r2SCAN+SOC run on (112̄0)-oriented hexagonal V₄InC₂Sb surface [P6̄m2, no. 187], 4.6 Å thick (remark: doubtful: it includes the strain energy of another functional's geometry) finished: surface energy γ = 1.96 J m-2
SevenNet-0 (machine-learned potential) run on Y6N5F [C2/m], (010) surface, 10.3 Å film finished: surface energy γ = 1.87 J m-2
GGA-PBEsol run on (1 0 0)-oriented tetragonal V₇Ru surface [I4/mmm, no. 139], 6.3 Å thick finished: surface energy γ = 2.98 J m-2
GGA-PBEsol run on (3 1 1)-oriented cubic Pd₃In surface [Pm3̄m, no. 221], 6.0 Å thick finished: surface energy γ = 1.64 J m-2